DFT results

Compound  Symmetry  Case  Method  Remark  Result  experiment
zinc-blende InP  -  +2% biaxial strain in (110), no Poisson relaxation  PBEsol  -  computed lowest direct bandgap 0.272 eV  unstrained InP (zinc blende, F-43m): band gap 1.34 eV (300 K)
SiH4  I-43m  -  HSE06+D3  -  computed E_gap 8.3 eV  -
ordered Mg₀.₅Hg₀.₂₅Zn₀.₂₅S  P3m1  -  HSE06  -  computed E_gap 2.2 eV  -
TaTiVN3  P3  -  PBEsol  -  incompressibility 288 GPa  -
YZr₂N₃  P-3m1  -  PET-OMat-S (machine-learned potential)  -  lowest ω_opt(Γ) (< 0 if imaginary) 137.2 1/cm  -
ordered Zr₀.₅Ti₀.₅GeSi  C2/m  -  PBEsol  -  polycrystalline longitudinal elastic wave velocity vl 6.317 km/s; polycrystalline transverse sound velocity 3.721 km/s; Debye temperature derived from elastic moduli 487.8 K  -
K₂NaTaO₈  I-42m  -  r2SCAN  -  lowest ω_opt(Γ) (< 0 if imaginary) 53.85 1/cm; ε∞ (isotropic average) 2.652; static refractive index n(0) averaged over directions 1.629; linear birefringence (e-ray index minus o-ray index) 0.014  -
HfPdAgSi₂  I-4m2  -  r2SCAN  -  phonon-induced electrical resistivity parallel to the basal plane at room temperature 30.49 μΩ·cm; c-axis electron-phonon resistivity at room temperature 25.18 μΩ·cm; EPC constant λ 0.468; 300 K electron mean free path 6.134 nm  -
CaSn₂S₃  P-3m1  -  WC  doubtful: it includes the strain energy of another functional's geometry  ΔEf -1.0 eV atom⁻¹  -
RuCu₈  I4/mmm  -  HLE17  -  computed E_gap 0.0 eV  -
ScTaO₄  I-4m2  -  PET-OMAD-S (machine-learned potential)  -  C44 31.48 GPa; VRH Poisson's ratio 0.359; polycrystalline longitudinal elastic wave velocity vl 6.300 km/s; polycrystalline transverse sound velocity 2.954 km/s; Debye temperature derived from elastic moduli 420.2 K  -
Ge₆SiC  P3m1  (0001) plane strained biaxially by +1.5%  PBEsol  -  volume per atom 20 Å^3/atom  -
CsAcSe2  P63/mmc  +1.6% biaxial strain in the (11-20) plane, other dimensions held  optB86b-vdW  -  strain energy 4.142 meV atom⁻¹; avg. in-plane stress (+ = tension) 1.094 GPa  -
HfTi₂Ir₉  P-3m1  -  rSCAN  doubtful: it includes the strain energy of another functional's geometry  ΔEf -0.8 eV atom⁻¹  -
Mg₂WPt₃  P4/mmm  -  WC  doubtful: it includes the strain energy of another functional's geometry  ΔEf -0.6 eV atom⁻¹  -
ZnSnSb₂  I-42d  (001) plane strained biaxially by +1.2%  PET-OMAD-S (machine-learned potential)  without LO-TO splitting  maximum zone-center phonon frequency (no LO-TO splitting) 197 1/cm  -